Calculated properties

With DFT (PBEsol), we obtain for the point defect Ti(V) (site 1 of 2) in Ta₂NbVC₂ (P3m1, #156) (25% Ti) a calculated ε(lowest unoccupied) − ε(highest occupied) of 0.000 eV.